First-principles data

CNH(a) → CN(a) + H(a) on the Mo(110) facet by harmonic transition-state theory on rev-vdW-DF2 (remark: this method missed its lab check on barriers) → log10 k_fwd (s⁻¹) at 200 °C 4.6, log10 k_fwd (s⁻¹) at 300 °C 6.1, log10 k_fwd (s⁻¹) at 400 °C 7.2, log10 kb (s⁻¹ per site, unit coverages) at 300 °C -1.4